r²SCAN gives spinel zinc gallate a median energy of the optical transitions of 10.53 eV. r²SCAN predicts that lithia in I41/amd has a median energy of the optical transitions of 7.387 eV.